Calculated properties

formula  symmetry  system  method  surface energy per unit area [J/m^2]
Be2Zn3S5  Cm, No. 8  (10-2) face  DFT (r2SCAN)  0.61
TaMn  Pm-3m  (211) surface, no spin  DFT (r2SCAN)  3.59